Calculated properties

| Compound | System | Method | VBM depth below vacuum [eV] |
|---|---|---|---|
| rocksalt lead selenide | (001) slab, 18.6 Å thick | PBE0@PBE | 5.14 |